Simulation summary

## orthorhombic In6Ba4O13 in Iba2, no. 45, neutral missing O atom
r²SCAN results
net magnetic moment of the vacancy supercell relative to the pristine supercell: 0.00 Bohr magnetons

## L12 Ni3Ge, (211) surface, spin-paired calculation
PBEsol results
surface energy per unit area: 2.3 J m⁻²

## triclinic Hf6Sr24O35Te in P1, no. 1
r²SCAN results
net magnetization: 0.0 Bohr magnetons per atom

## orthorhombic SnPO4F in Pnma, no. 62
the study of doping limits (r2SCAN, against HSE06's band edges) results
n-type doping limit (E_CBM − E_F): 0.42 eV
p-type doping limit relative to the valence band maximum: 1.43 eV

## hexagonal Zn3Cu2Ba in P6/mmm, no. 191
r2SCAN+rVV10 results
crystallographic density D_x: 7.02 g/cm³
energy relative to the most stable decomposition products: 86 meV/atom
cohesive energy per atom: 2.69 eV atom⁻¹
DOS(E_F): 0.50 per eV per atom

## tetragonal MgAg2GeO4 in I-4, no. 82, neutral missing O atom
HSE06 results
net magnetic moment of the vacancy supercell relative to the pristine supercell: 0.00 Bohr magnetons

## triclinic ordered CaSn0.9375Si0.0625O3 in P-1, no. 2
r2SCANh results
atomic volume: 12 Å^3/atom

## triclinic Cu13Pd2 in P-1, no. 2, (221) surface
r²SCAN results
work function φ: 4.8 eV

## tetragonal TlBO2 in P41, no. 76, (100) surface
r²SCAN results
IP: 5.9 eV

## Mg3MnO4 in Cmmm
r2SCAN+U results
atomic volume: 10 Å^3/atom

## hexagonal Ni3Co4 in P63/m, no. 176
r²SCAN results
G-modulus: 101 GPa
modulus of elasticity in tension: 264 GPa

## γ-Li3PS4
r²SCAN results
atomic volume: 20 Å^3/atom